Computed values

crystal & symmetry & functional & result \\
\hline
tetragonal Al2Cr3V & P4mm, No. 99 & r2SCAN & net magnetization 0.07 μ_B/atom \\
trigonal Au2Ga2LaY & P-3m1, No. 164 & r2SCAN & hyperbolic spectral bandwidth Δ(ħω) 0.00 eV; absorptive part ε_2 of the interband dielectric function averaged from 800 to 2500 nm 30 \\
orthorhombic GaHfNb2 & Cmcm, No. 63 & r2SCAN & worst-axis resistivity scaling figure of merit ρ_0 × λ 18.6 ×10⁻¹⁶ Ω m² \\
triclinic Cl3CuFeI & P1, No. 1 & r2SCAN+U+rVV10 & effective mass of holes in a direction inclined at 3° to [1−10] 3.1 mₑ; effective mass of holes in a direction inclined at 15° to [11−1] 12 mₑ; hole effective mass m_h* at 4° from [001] 25 mₑ \\
orthorhombic CoFe3 & Imma, No. 74 & r2SCAN & optical absorption per unit volume of a small spherical particle in water between 400 and 700 nm 14 μm²/μm³; optical absorption per unit volume of a small spherical particle in water between 700 and 1350 nm 5.7 μm²/μm³ \\
CeMg2Si2-type As2BaPd2 & - & r2SCAN & unscreened Drude plasma energy 4.23 eV; lowest bare plasma energy over all polarisations 3.19 eV; ħω of the lowest plasmon 12.40 eV; solar energy absorption of an opaque layer 53 %; light transmittance τ_v of a 10 nm layer 43 %; hyperbolic spectral bandwidth Δ(ħω) 0.00 eV \\
orthorhombic Pt5RhV2 & Pbam, No. 55 & r2SCAN & partial DOS of V 3d states at E_F per eV and V atom 1.49; partial DOS of Rh 4d states at E_F per eV and Rh atom 0.91; partial DOS of Pt 5d states at E_F per eV and Pt atom 0.64 \\
monoclinic Bi4Pt3Rh & P2/m, No. 10 & r2SCAN & DOS at E_F with SOC 0.45 per eV per atom \\
rhombohedral Br6LiNp & R-3, No. 148 & r2SCAN+rVV10 shifted to the HSE06 gap & calculated offset of the absorption onset above the band gap 0.12 eV; direct absorption onset at α = 10 μm⁻¹ 2.37 eV; direct contribution to the absorption coefficient at 589 nm 1.2 per μm; theoretical maximum power conversion efficiency of a 0.5 μm thick solar cell from direct absorption 20.8 % \\
trigonal Ca2MnNiO6 & P312, No. 149 & r2SCAN+U shifted to the HSE06 gap & RI (long-wavelength limit) 2.20; high-frequency dielectric constant ε_∞ 4.84; index of refraction n for 589 nm light 2.33; long-wavelength refractive-index anisotropy 0.289; birefringence Δn at 589 nm 0.347; V_d 11 \\
LiBa2Pb6 & Fm-3m & r2SCAN & L* 85; a* value -1; CIELAB b* (+ yellow, − blue) 0.00; CIELAB chroma C* 1 \\
triclinic K2CoCr4O14·2H2O & P-1, No. 2 & r2SCAN+U shifted to the HSE06 gap & RI (long-wavelength limit) 2.00; high-frequency dielectric constant ε_∞ 3.99; index of refraction n for 589 nm light 2.11; long-wavelength refractive-index anisotropy 0.131; birefringence Δn at 589 nm 0.169; V_d 10 \\